ordered InP0.75Sb0.25(11-20) surface [R3m, #160], 10.7 Å thick by r2SCAN+D3(BJ)+SOC -> conduction band minimum below the vacuum level 4.0 eV
Y2Sc5N7 [C2/m, #12] by PET-MAD-S 1.6 (machine-learned potential) -> G_VRH 144.6 GPa, Hill Young's modulus E_H 338.6 GPa, Poisson's ratio from the Hill-averaged bulk and shear moduli 0.171, v_L (polycrystal) 8.692 km s⁻¹, shear sound speed (polycrystalline) 5.476 km s⁻¹, θ_D from elastic constants 777.0 K
Cu2Ge3O8 [C2/m, #12] by r2SCAN meta-GGA (remark: not the ground state; doubtful) -> hole eff. mass (directional harmonic avg.) 1.906 m_e
TiNiAl2(110) surface [P4/mmm, #123], 4.0 Å thick by r2SCAN meta-GGA -> net magnetization 0.2 μ_B/atom
Ag3In2Sb2 [P-1, #2] by r2SCAN meta-GGA (remark: doubtful: the cells may differ in a second way, such as a distortion that only some of them made, so their differences needn't come from the stated change) -> DOS within ~0.4 eV of E_F 0.322 states/eV per atom
In3SbSe2 [I4/mmm, #139], neutral antisite In on the Sb sublattice (InSb), supercell size: 30 atoms by DFT (PBEsol) -> DOS within ~0.4 eV of E_F 0.323 states/eV per atom
TaNb2Ru5(100) surface [Pbam, #55], 5.4 Å thick by HSE06 hybrid DFT -> DOS within ~0.2 eV of E_F 0.821 states/eV per atom
Zr3Rh2AuAl3 [P-62m, #189] by PET-MAD-S 1.6 (machine-learned potential) -> elastic stiffness c44 90.07 GPa, Poisson's ratio from the Hill-averaged bulk and shear moduli 0.313, v_L (polycrystal) 5.346 km s⁻¹, shear sound speed (polycrystalline) 2.791 km s⁻¹, θ_D from elastic constants 357.3 K
Cs2PbF6(10-10) surface [P-3m1, #164], 11.1 Å thick by HISS+SOC (remark: doubtful: it includes the strain energy of another functional's geometry) -> surface energy per unit area 0.1 J/m^2
Sn2SbTeSe3 [C2] by r2SCAN meta-GGA -> average distance from Se to its 4 nearest neighbors 2.901 Å, average distance from Te to its 4 nearest neighbors 3.098 Å
Ag2InBSe4 [I-4, #82], Ti on the In site (TiIn), substituted fraction x = 1/4 by DFT (PBEsol) -> substitutional energy -0.7 eV
InPbClI2 [Cmcm, #63], ultrathin sheet, layer count 1 by DFT-LDA -> conduction band minimum below the vacuum level 3.8 eV
CdHgTe2 [I-42d], Ga substituting for Cd, 1 in 8 by DFT (PBEsol) -> calculated energy gap between occupied and unoccupied states 0.000 eV
TiIr2Cu [P4/mmm, #123] by HSEsol -> DOS within ~0.4 eV of E_F 0.606 states/eV per atom
Sc3ZnC [Cmcm, #63] by PET-MAD-S 1.6 (machine-learned potential) -> bulk modulus 77 GPa
MgCu3Zn2(10-10) surface [P63/mmc, #194], 7.2 Å thick by HSE06 hybrid DFT -> work function 4.3 eV